## Mg2CuAuSb2 (Pm)
r2SCAN results
DOS at E_F with SOC: 0.09 per eV per atom

## W2RuIr9 (P4/mmm)
r2SCAN results
shear modulus: 230 GPa
elastic modulus (E): 566 GPa
transverse contraction ratio: 0.23
volumetric mass density: 21.2 g/cm^3
modulus of hydrostatic compression: 353 GPa
universal anisotropy index A^U: 0.19

## Ag2S2O7 (P-1)
r2SCAN results
hole effective mass at 4° from the c axis: 2.5 m0
hole mass m_h at 36° off the b-axis: 21 m0
effective mass of holes at 36° to the bc-plane normal: 32 m0

## C28H32N2Si2 (P-1)
r2SCAN+SOC results
spin splitting of the valence band: 0.00 meV
α (VB spin splitting): 0.00 eV Å
conduction band spin-splitting energy: 0.00 meV
spin-splitting strength α in the conduction band: 0.00 eV Å

## Sc8PSe3S3 (R-3m)
r2SCAN results
stiffness matrix element C11: 157 GPa
stiffness matrix element C12: 47.3 GPa
stiffness matrix element C13: 55.9 GPa
stiffness matrix element C33: 143 GPa
stiffness matrix element C44: 65.3 GPa
stiffness matrix element C14: -18.3 GPa

## Ag4ZrF10 (I4/m)
r2SCAN results
logarithmic volume derivative of the magnetic moment: 0.11
modulus of hydrostatic compression: 87.6 GPa

## BiMnCr2O8 (Cmmm)
r2SCAN+U results
L* (CIELAB colour): 56
CIE 1976 a* coordinate: 2
b* coordinate in CIELAB colour space: -3
chroma (C*_ab): 3

## EuCo3O6 (C2/m), 151Eu nuclear gamma resonance (NGR) spectrum
r2SCAN results
Eu isomer shift relative to EuF3: -2.1 mm/s

## Sc4Pt3Sn (R-3m)
r2SCAN results
hyperbolic bandwidth: 0.00 eV
average imaginary part of the interband relative permittivity (800–2500 nm): 38

## ZrSnSe4 (Imm2), 119Sn nuclear gamma resonance (NGR) spectrum
r2SCAN+rVV10 results
Sn Mössbauer shift δ (w.r.t. CaSnO3 or SnO2): 3.30 mm/s
Sn quadrupole splitting: 1.26 mm/s
electric field gradient V_zz at Sn: -14.7 ×10²¹ V/m²
asymmetry parameter η of the Sn EFG tensor: 0.45

## SrIrSb2 (Cmcm)
r2SCAN+rVV10 results
reflectivity at 450 nm: 42 %
reflectivity at 550 nm: 43 %
reflectivity at 633 nm: 43 %
reflectivity at 650 nm: 43 %

## PdAuZn6 (C2/m)
r2SCAN results
absorption cross section per unit volume of a small sphere in water from 400 to 700 nm: 15 μm²/μm³
absorption cross section per unit volume of a small sphere in water from 700 to 1350 nm: 2.8 μm²/μm³

## ZnMnSnO4 (P4122)
r2SCAN+U results
ratio of bulk modulus to shear modulus: 2.48
longitudinal wave speed c_L: 6.30 km s⁻¹
transverse speed of sound: 3.23 km s⁻¹
mean acoustic wave velocity: 3.62 km s⁻¹
Debye temperature (Θ_D): 470 K
minimum lattice thermal conductivity: 1.4 W/mK

## MgIn3Ga (P-1)
r2SCAN results
n(Ga 4p) per atom summed over filled states: 2.3
DOS-weighted average of E − E_F over occupied Ga 4p states: -3.23 eV

## Cs3Pb2NpTe6 (C2/m)
r2SCAN+rVV10 results
volume: 41 Å³/atom

## YRhGa3 (Pm-3m)
r2SCAN results
formation enthalpy: -0.8 eV per atom

## CsBiCrCl6 (C2)
r2SCAN+U+rVV10 results
total magnetic moment per atom: 0.4 μ_B/atom

## HfTaIr6 (P4/mmm)
r2SCAN results
bare Drude plasma energy: 5.55 eV
energy of the lowest plasmon mode: 14.40 eV
solar absorptivity of the opaque material: 43 %
visible light transmission (VLT) through a 10 nm film: 18 %
hyperbolic bandwidth: 0.00 eV
average imaginary part of the interband relative permittivity (800–2500 nm): 28

## La6Ru2Ga (C2/m)
r2SCAN results
shear modulus: 12.7 GPa
elastic modulus (E): 34.2 GPa
transverse contraction ratio: 0.35
volumetric mass density: 7.23 g/cm^3
modulus of hydrostatic compression: 35.4 GPa
universal anisotropy index A^U: 3.4

## ordered Sr0.5Ca0.5AuBi (P-3m1)
HSE06 results
calculated SOC-corrected band gap: 0.00 eV

## Ba2NiRuO6 (Fm-3m)
r2SCAN+U results
stiffness matrix element C11: 212 GPa
stiffness matrix element C12: 108 GPa
stiffness matrix element C44: 87.0 GPa

## SrCa2SbO6 (R-3)
r2SCAN results
total magnetic moment per atom: 0.1 μ_B/atom

## Rh5Ir6Cu (Immm)
r2SCAN results
DOS at the Fermi level: 1.19 per eV per atom

## Pb4AlSb3O13 (R3m)
r2SCAN results
energy above the convex hull: 0.0 meV atom⁻¹
energy of cohesion: 4.55 eV per atom
volumetric mass density: 8.38 g/cm^3
formation energy with SOC: -1.651 eV per atom
observed: Pb2Al0.5Sb1.5O6.5 (alloy, cubic, Fd-3m): density 8.45 g/cm³ (powder, calculated from X-ray cell)

## Au4Zn2Ga (Cmcm)
r2SCAN results
n(Au 5d) per atom summed over filled states: 9.7
DOS-weighted average of E − E_F over occupied Au 5d states: -4.88 eV
n(Zn 3d) per atom summed over filled states: 10
DOS-weighted average of E − E_F over occupied Zn 3d states: -7.79 eV
n(Ga 4s) per atom summed over filled states: 1.5
DOS-weighted average of E − E_F over occupied Ga 4s states: -6.36 eV

## Ca3Pd (Cmcm)
r2SCAN results
average QTAIM atomic volume of Ca: 23.7 Å^3
average QTAIM atomic volume of Pd: 55.7 Å^3

## Y3Ag4Ge4 (Immm)
r2SCAN results
DOS at the Fermi level: 0.21 per eV per atom

## Y5AuSn3 (P63/mcm)
r2SCAN results
n(Sn 5p) per atom summed over filled states: 3.2
DOS-weighted average of E − E_F over occupied Sn 5p states: -2.11 eV

## monoclinic TlGaS2
r2SCAN+rVV10 results
minimum gallium–sulfur bond distance d_min: 2.27 Å
minimum thallium–sulfur bond distance d_min: 3.23 Å

## ordered Ba0.5Sr1.5CaMoO6 (R3m)
r2SCAN results
valence-band separation E_v1 − E_v2: 0.01 eV

## NaFe(SeO4)2 (C2/m)
r2SCAN+U results
slope of E_g versus pressure: 8.2 meV/GPa
calculated ∂E_g/∂(ln V): -0.26 eV
calculated direct-gap volume deformation potential a_V: -0.25 eV
logarithmic volume derivative of the magnetic moment: 0.00
modulus of hydrostatic compression: 31.3 GPa

## CsPuGeSe3 (P21/m)
HSE06 results
calculated minimum vertical gap between the valence and conduction bands: 1.28 eV